First-principles data

r2SCAN+U predicts that Ba2LuUO6 (space group Fm-3m) has a magnetic moment of 0.00 μB per atom.

DFT-r2SCAN predicts that CeYP2 (space group R-3m, #166) has a magnetic moment of 0.21 μB per atom.

DFT-r2SCAN gives Hf8MnNi2 (space group C2/m, #12) a magnetic moment of 0.00 μB per atom.

r2SCAN+rVV10 predicts that TlHg2PdBr8 (space group P-1, #2) has a magnetic moment of 0.00 μB per atom.

DFT-r2SCAN gives Ti6TaCo5 (space group Immm, #71) a magnetic moment of 0.23 μB per atom.

DFT-r2SCAN gives Fe2Rh9Cu (space group P4/mmm, #123) a magnetic moment of 0.00 μB per atom.

r2SCAN+rVV10 predicts that Pd2VSe6 (space group C2/m) has a magnetic moment of 0.18 μB per atom.

r2SCAN+U gives Rb4V3F10 (space group I4/mmm) a magnetic moment of 0.00 μB per atom.

r2SCAN+rVV10 gives Rb2PbPuTe4 (space group P2/m) a magnetic moment of 0.00 μB per atom.

DFT-r2SCAN gives LaSc3 (space group P-6m2) a magnetic moment of 0.00 μB per atom.

r2SCAN+rVV10 gives CsCdPdBr6 (space group C2, #5) a magnetic moment of 0.11 μB per atom.

DFT-r2SCAN predicts that RhRuO4 (space group Cmmm) has a magnetic moment of 0.00 μB per atom.

r2SCAN+U gives MnAl6Si4O19 (space group P2_1/m, #11) a magnetic moment of 0.00 μB per atom.

r2SCAN+rVV10 predicts that C4H14Cl2N2OV (space group C2/c, #15) has a magnetic moment of 0.04 μB per atom.

DFT-r2SCAN predicts that Y2V2Fe15 (space group R-3m, #166) has a magnetic moment of 1.72 μB per atom.

DFT-r2SCAN predicts that Ni2SnSe3 (space group P-3m1, #164) has a magnetic moment of 0.00 μB per atom.